Computed values

barium calcium ruthenium oxide (Ba₃CaRu₂O₉) (P3̄m1, no. 164) | PBEsol+SOC | density of states within about 0.4 eV of the Fermi level: 0.607 states/eV per atom
TiNbRu₄Al₂ intermetallic (P4/mmm, no. 123) | GAM | formation energy: -0.70 eV per atom
Pb₂Cd₂AsP₂Sb (C2, no. 5) | PET-OMat-S (machine-learned potential) | bulk modulus: 41 GPa
Nb3NiMo4 (P4/mmm) | GGA-PBEsol | lowest optical phonon at the zone centre (negative if imaginary): 65.58 cm⁻¹